crystal & space group & case & functional & volume per atom [Å³ per atom] \\
\hline
FePd2Au & R-3m & - & GGA-PBEsol & 14.6 \\
Hg$_{2}$Pb$_{3}$S$_{4}$Se & I$\bar{4}$m2, tetragonal & - & MACE-MPA-0 (machine-learned potential) & 33.2 \\
TaW3 & Immm & -1.5% biaxial strain in the (100) plane & EAM (force field) & 16.0 \\
intermetallic Au$_{2}$Ag$_{6}$Bi & Immm, orthorhombic & - & r²SCAN & 18.8 \\
Ba4Zr3S10 & I4/mmm & -3% uniaxial strain along [110] & PBE0 & 25.9 \\
Pb3Sn2Se5 & I4/mmm & +1% biaxial strain in the (001) plane & MS2 & 28.3 \\
Ni2PtAl3 & P3m1 & - & rVV10 & 13.9 \\
HfNbSe2Te2 & P3m1 & - & BEEF-vdW & 27.5 \\